Computed values

gaseous SeOF, name: fluorooxoselenium | G0W0@ωB97X-D3(BJ)//ωB97X-D3(BJ) (remark: not checked against measurements) | electron binding energy of occupied level 13, numbered downward from the highest with degenerate levels taken together 31.9 eV | electron binding energy of occupied level 14, numbered downward from the highest with degenerate levels taken together 37.2 eV
cubic ZrN (zirconium nitride) (Fm-3m, cubic), tensile loading in the [111] direction, uniaxial stress state | RPBE (remark: the same calculation in r2SCAN missed its lab check; in r2SCAN an instability sets in before the peak) | ideal tensile strength (first maximum of the true stress) 82.4 GPa
α-alumina, Ga(Al)-H(i) associate, net magnetization 0 μB (q = +1), 1 μB (q = 0), metastable geometry for q = +1 | HSE06 (remark: one charge is never the lowest (negative U)) | E(+/0) - E_VBM 5.98 eV | E_CBM - E(+/0) 2.14 eV
the reaction Ni(acac)* → Ni(CH3C(O)CHC(CH2)O)* + H* on Al-terminated NiAl(100), acac: acetylacetonate | rev-vdW-DF2 | stretched C-H bond length in the TS geometry (bond breaking) 1.65 angstrom | transition-state imaginary-mode wavenumber with immobile slab atoms, sign dropped 900 cm^-1 | transition-state net Bader charge of the adsorbate -4.43 e | E_ZPE(TS) − E_ZPE(IS) -0.18 eV
Si0.5Ge0.5(100)-(2×1) with one H per dimer atom plus 13.1 additional O per nm², recoil ejection of H from the surface, PKA: outermost H with 1 H–O bond to the surface, E_PKA = 6.822 eV, direction: outward normal, cell: 1.22 nm², temperature: 0 K, one trajectory | r2SCAN molecular dynamics | largest force drawing H back toward the surface 5.73 eV/Å | height gained by the hydrogen atom at the force maximum 0.96 angstrom | exit angle relative to the surface normal as the hydrogen breaks free 77 deg | in-plane kinetic energy of H on leaving the surface 1.28 eV | slab kinetic energy as the H atom clears the surface 0.27 eV | maximum substrate atom displacement at the moment of H escape 0.16 angstrom
anatase (titanium dioxide), Ni(Ti), net spin moment: 1 μB for charge -1, 2 μB for charge -2 | r2SCAN (remark: the carrier changes its orbital on the way; the host also self-traps holes; such barriers missed their lab check, and real ones can be far lower) | Marcus activation energy for hole capture by the defect in charge state -2 0.02 eV
bare Ir(111), ordered monolayer of the sulfonic acid C12H26O3S (R-SO3H → RSO3* + ½ H2, R = dodecyl), 5.24 molecules per nm², 1 per cell | rev-vdW-DF2 (remark: not checked against measurements; a thicker slab probably binds a little more strongly) | per-molecule reaction energy ΔEr (from the uncoated surface and gaseous reactant, ΔEr < 0 favorable) -1.69 eV | SAM formation energy per area vs the unfunctionalized surface and gas-phase precursor (favorable when negative) -8.8 eV/nm²
wurtzite GaN alloyed with Li and Hf at 12.5% and 25% of the cation sites, respectively, 0 GPa, one Ga30Hf12Li6N48 quasirandom supercell, spatially uniform +P to −P switching through P6_3/mmc | HSE06 on r2SCAN+rVV10 geometries | theoretical bandgap energy (at the transition state) 2.56 eV
β-Ga2O3, clean (010) surface, ordered monolayer of the phosphonic acid C6H7O3P (R-PO(OH)2 → RPO3H* + H*, R = phenyl, H* on a surface anion), 4.37 molecules/nm², 3 per cell | r2SCAN+rVV10 on rev-vdW-DF2 geometries (remark: this kind of calculation missed its lab check; such changes were mostly too negative; protons moved, so the layer isn't quite the equation's product) | ΔΦ (vacuum level shift, no band bending) -1.31 eV
monoclinic HfO2 (P21/c), Si on Hf's site next to W on Hf's site, charge 0, spin 1, about C1 symmetry, nucleus: Hf with 7 O at 2.07 to 2.30 Å, 3.33 Å from the atom with the most spin | r2SCAN on HSE06 geometries | spin-up minus spin-down electron count in the atom's Voronoi cell 0.006 electrons
amorphous indium-gallium oxide (2:1 In:Ga), Ga atom (bonded to 6 O; to 5 O without the defect; 2.52 Å from the defect) at an O vacancy holding two H (charge +2; as one H on metal and a hydroxyl; the missing O was bonded to 1 In and 2 Ga; nearest metals Ga at 1.8 Å, Ga at 2.0 Å, In at 2.6 Å, In at 3.3 Å and In at 3.3 Å) | HSE06 on r2SCAN geometries (remark: such values missed their lab check; a learned potential made the glass; includes a lasting rearrangement of the glass) | quadrupole interaction constant C_Q of the ⁷¹Ga nucleus 24.8 MHz
polar o-Hf0.5Zr0.5O2 co-doped on the cation sublattice with Sr (6.25%) and W (6.25%), mechanically free, single SQS configuration Hf14Zr14Sr2W2O64, uniform polarization flip, spacer layers turn polar and polar layers turn into spacers | r2SCAN+rVV10 | transition-state cell volume normalized per cation site 34.23 Å³ | theoretical bandgap energy (at the transition state) 2.96 eV
aqueous [WO(C6H4O2)2(OH)]⁻, distorted octahedral, singlet, ligand bound by 4 phenolic O; ligand, in any protonation state: catecholate | B3LYP-D4/C-PCM with no outer waters | distance from the most positive H to its bonded O atom 0.971 angstrom | ZPVE 502.0 kJ mol⁻¹ | number of atoms coordinated to W 6
diffusion of the pair of substitutional Cl and a vacancy on Si sites along the coincidence interface of C54 TiSi2(001) with Si-terminated 3C-SiC(111), 10.7° twist, 3:7 matching of 2D unit cells, 1.6% and 1% strain on the SiC side, axes a, b, c in order of increasing length | PBEsol (remark: the same calculation in r2SCAN missed its lab check; an idealized interface) | migration energy barrier in the [110] direction 2.94 eV | activation energy for in-plane migration normal to [110] 2.94 eV | minimum migration barrier over directions, relative to the bulk value 1.75 eV | migration barrier in the easiest direction minus the bulk's, plus the segregation energy -1.08 eV
Ta_n cluster (n = 5) on silylated α-cristobalite SiO2(101) (OSiMe3 coverage 2.4 nm⁻², OH coverage 2.4 nm⁻²), not reacted with the substrate | PBEsol (remark: the same calculation in r2SCAN+rVV10 missed its lab check; may include a change of the surface itself; an atom lies within the surface; the two forms lie at unlike depths, so it's no preference of shape; rests on an intact structure that is metastable against reacting with the surface; the flat form isn't level) | flat-lying to heaped or upright conversion energy -2.54 eV
parallel bilayer of CdI2-type ZnCl2 on PtS2 sliding from AbC AbC to AbC BcA stacking, sites labeled bottom to top, uppercase for anions and lowercase for cations, strained to the same lattice parameter | LDA (remark: not checked against measurements) | peak interlayer shear stress (out of AbC BcA stacking) 301 MPa
InP (F-43m), C on P's site at the P core of the 30° Shockley partial, Burgers vector 1/6⟨112⟩, line along ⟨110⟩, glide plane (111), core structure: glide set, with its core atoms paired along the line, one defect per 16.7 Å of line | r2SCAN (remark: this method missed its lab check in Si; includes the potential of a charged line, which depends on the cell) | segregation energy to the dislocation for charge state -1, sign chosen so that positive means attraction 0.37 eV
unsupported (112) nanosheet comprising 8 cationic layers of t-Hf0.5Zr0.5O2 (P42/nmc), 1 O replaced (2 F for each) per 37 Å² surface cell per side, layer-by-layer Hf/Zr ordering, indices of the 3.6 × 3.6 × 5.2 Å bulk cell | PBEsol on r2SCAN+rVV10 geometries (remark: not checked against measurements; it may have no barrier to the lower form; only metastable) | surface energy per unit area (mean of both faces, relative to the crystal and free HF and H2O at 0 K) 0.30 J/m² | relative energy (references: monoclinic P21/c bulk, free HF and free H2O, 0 K) 193.0 meV per cation | abs. face-to-face vacuum-level offset 0.20 eV
a-In-La-O (In:La = 5:1) containing an H_i defect, average over sites | HSE06 (remark: a learned potential made the glass; probably too shallow; leaves out levels buried in the valence band, so may be too shallow) | filled Kohn-Sham level of H relative to the conduction band minimum, charge -1 -1.99 eV
Ru/Ni(111) (single adatom, 1.5% biaxial compression) | RPBE (remark: not checked against measurements) | lowest hopping diffusion barrier 0.060 eV
reaction Rh(hfac)(CO)2* → Rh(CO)2* + hfac* on Rh(111) precovered with 7.6 O per nm², 1.57 nm² cell, hfac: hexafluoroacetylacetonate | harmonic transition-state theory on r2SCAN+rVV10//rev-vdW-DF2 (remark: the same calculation in rev-vdW-DF2 missed its lab check on clean surfaces' barriers; the layer rearranges into a higher form than its reference, and a lower one may exist; the layer has a lower arrangement that the search missed; the barrier may be too high, as the path starts above the reactants' lowest state; the search may have missed a lower arrangement of the layer; the slab's lower magnetic state isn't used; may be too fast, as any rise to the separated fragments isn't counted) | log10 of the rate constant of the forward reaction in s⁻¹ at 200 °C -13.3 | log10 of the rate constant of the forward reaction in s⁻¹ at 300 °C -8.7 | log10 of the rate constant of the forward reaction in s⁻¹ at 400 °C -5.4
bare GaN(10-10), band of the rock of CH3 bonded to N (the 2nd highest in wavenumber of 3 such; one mode per cell) at the reacting site after the step SiMe3(NMe2) → SiMe3* + NMe2*, 1.0 nm² surface cell | PBEsol (remark: the product may have lower forms) | harmonic wavenumber 1053 cm^-1
one P atom on free-standing monolayer h-BN with a four-atom hole (one N and its three neighbours) whose 6 rim atoms are replaced by O | HSE06-D3(BJ) on r2SCAN+rVV10 geometries (remark: barely checked against measurements) | energy released on binding the free atom at its most stable site 0.18 eV | energy of the most stable site referenced to the pristine-sheet adatom -0.01 eV
hydroxylated wurtzite ZnO(10-10), with 3.0 terminal OH, 3.0 bridging OH and 3.0 H2O per nm², etch step *Zn + *OH + HF(g) + H2O(g) → *Zn-F + H2O(g) + H2O(g) (HF turning OH into H2O, with H2O as the proton's relay), 1.34 nm² cell | r2SCAN+rVV10 | ΔZPE‡ (relative to the adsorbed state) -0.10 eV | ZPE correction to ETS (referenced to the separated reactants) 0.09 eV | ZPVE correction to ΔE_coads of the two molecules in the pre-reaction state 0.19 eV | zero-point vibrational energy (ZPVE) correction to the reaction energy, with reactants and products at infinite separation 0.01 eV
gaseous Ga(iPr)2, name: diisopropylgallium | binary-encounter-Bethe (BEB) theory on Hartree-Fock orbitals with an ωB97M-V threshold (remark: this method missed its lab check) | peak value of the total electron ionisation cross-section Q_ion 19.9 Å²
amorphous gallium-zinc oxide (1:1 Ga:Zn), O atom (bonded to 2 Ga and 1 Zn; 3.37 Å from the defect) at interstitial H (charge +1; as a hydroxyl; nearest metals Zn at 2.3 Å, Ga at 2.6 Å, Ga at 2.6 Å, Zn at 2.6 Å and Zn at 2.7 Å) | r2SCAN (remark: not checked against measurements; a learned potential made the glass; without the cell's charged background, about 0.2 eV higher per unit of positive charge; with the core hole its sign may differ) | O 1s XPS binding energy shift (initial-state approximation) referenced to the mean of all O sites in the defect-free film 0.28 eV | initial-state chemical shift of the O 1s XPS binding energy from the same atom's defect-free value 0.16 eV
shorted capacitor of polar (Pca21) Hf0.5Zr0.5O2 (001) on Ti-ended TiN(111) and under Ta-ended TaN(111), 8 cation planes thick, ordered alloy, rock-salt TiN and rock-salt TaN strained to fit the film, abrupt single-domain model, polarization counted from cubic fluorite, polarized toward the top interface, at the interface that the polarization points away from | r2SCAN+rVV10 (remark: not checked against measurements) | areal density of Hf(film)–Ti(electrode) contacts 13.9 per nm² | shortest distance from a film hafnium atom to an electrode titanium atom 2.96 angstrom | mean contact distance between the film's hafnium and the electrode's titanium atoms 3.47 angstrom
perovskite-phase BaTiO3 with 2 nitrogen substituted for oxygen and 1 oxygen vacancy for every 8 formula units, lowest-energy configuration found, zero stress, space group P1 | DD-PBE0 on r2SCAN+rVV10 geometries (remark: not checked against measurements) | theoretical bandgap energy 2.98 eV
wurtzite AlN (P63mc), interstitial Fe, charge +3, 1 unpaired electron, no free-carrier scattering, 1e20 defects/cm³, averaged over directions | r2SCAN + T-matrix and Boltzmann transport (remark: this method missed its lab check on dopants that give free carriers; the defect's scattering is probably a little low; leaves out scattering by the defect's spin or reorientation) | decrease in the lattice contribution to the thermal conductivity at 300 K 56 % | thermal resistivity increment ΔW (300 K) 3.6 m K/kW
amorphous In-Ga-Zn-O (In:Ga:Zn = 2:3:1), O atom (bonded to 2 Ga and 1 Zn; 3.32 Å from the defect) at an O vacancy with one H 2.0 Å away (charge -1; as H on metal; the missing O was bonded to 1 In and 2 Ga; the metals nearest to the vacant site are In at 1.5 Å, Ga at 2.0 Å, Ga at 2.6 Å, Zn at 3.3 Å and Ga at 3.4 Å) | r2SCAN (remark: not checked against measurements; a learned potential made the glass; it may ionize in a larger cell; metals trap two of the electrons, and in HSE06 such forms are almost never as stable as charge +1; without the cell's charged background, about 0.2 eV higher per unit of positive charge; with the core hole its sign may differ) | O 1s XPS binding energy shift (initial-state approximation) referenced to the mean of all O sites in the defect-free film -0.36 eV | initial-state chemical shift of the O 1s XPS binding energy from the same atom's defect-free value -0.01 eV
Ni(CH2CHCH2)2(g) + 2 SiH3CH3(g) -> NiSi2(s) + 3 C2H4(g) + C2H2(g) + 4 H2(g) | ωB97M(2) with measured sublimation enthalpies and rev-vdW-DF2's formation energy of the solid (remark: the same calculation in ωB97M-V missed its lab check) | heat of reaction at 298 K (ΔH) 3.06 eV
conversion of aqueous [Co(H2O)6]²⁺ to [Co(C7H5O2)(H2O)5]⁺ by uptake of C7H5O2⁻ and loss of H2O, ligand, in any protonation state: benzoate | r2SCAN-D4/SMD//B3LYP-D4 with no outer waters (remark: the same calculation in ωB97M-V/SMD missed its lab check; the method's mean absolute error on like measurements is 10.1 log units) | lg K for complex formation at 25 °C 7.3